Calculations on BaSrZnWO6 in F-43m (gap: HSE06) with the Bethe-Salpeter equation (on r2SCAN's bands, from HSE06's gap) yield an excitation energy of the lowest bright exciton (using the HSE06 band gap) of 3.84 eV. With the Bethe-Salpeter equation (on r2SCAN's bands, from HSE06's gap), we obtain for RbZnBr3 in Cmc21 (gap: HSE06) an excitation energy of the lowest bright exciton (using the HSE06 band gap) of 4.19 eV. With the Bethe-Salpeter equation (on r2SCAN's bands, from HSE06's gap), we obtain for Ca2Ti3O8 in C2/m (gap: HSE06) an excitation energy of the lowest bright exciton (using the HSE06 band gap) of 3.73 eV.